Computed values

At the r2SCAN + spin-orbit coupling level, mobile electrons in Ba2CaGa2P4 (C2/m) (remark: The undoped crystal's own electrons and holes change the coefficient by 10 μV/K or more up to 10¹⁸ per cm³ at 600 K and up to 10¹⁹ at 900 K, and the second set's often at heavier doping and lower temperature too. Those values hang on the gap, and on giving electrons and holes the same relaxation time. r2SCAN usually makes a gap too narrow. HSE06 gives these bands a gap of 0.86 eV) shows a thermoelectric power at 900 K and a carrier density of 1e+18 cm⁻³ of -163 μV/K, a thermoelectric power at 900 K and a carrier density of 1e+19 cm⁻³ of -257 μV/K, a thermoelectric power at 900 K and a carrier density of 1e+20 cm⁻³ of -219 μV/K and a thermoelectric power at 900 K and a carrier density of 1e+21 cm⁻³ of -43 μV/K.

According to r2SCAN + spin-orbit coupling, hole transport in ordered Cd0.25Zn0.75Te (P-43m) has a thermoelectric power at 900 K and a carrier density of 1e+18 cm⁻³ of 618 μV/K, a thermoelectric power at 900 K and a carrier density of 1e+19 cm⁻³ of 421 μV/K, a thermoelectric power at 900 K and a carrier density of 1e+20 cm⁻³ of 231 μV/K and a thermoelectric power at 900 K and a carrier density of 1e+21 cm⁻³ of 91 μV/K.

At the HSE06 + spin-orbit coupling level, mobile electrons in defect chalcopyrite ZnGa2Te4 shows a thermoelectric power at 900 K and a carrier density of 1e+18 cm⁻³ of -640 μV/K, a thermoelectric power at 900 K and a carrier density of 1e+19 cm⁻³ of -443 μV/K, a thermoelectric power at 900 K and a carrier density of 1e+20 cm⁻³ of -257 μV/K and a thermoelectric power at 900 K and a carrier density of 1e+21 cm⁻³ of -111 μV/K.

According to HSE06 + spin-orbit coupling, mobile electrons in CaLaBiTe (R3m) has a thermoelectric power at 900 K and a carrier density of 1e+18 cm⁻³ of -99 μV/K, a thermoelectric power at 900 K and a carrier density of 1e+19 cm⁻³ of -139 μV/K, a thermoelectric power at 900 K and a carrier density of 1e+20 cm⁻³ of -198 μV/K and a thermoelectric power at 900 K and a carrier density of 1e+21 cm⁻³ of -75 μV/K.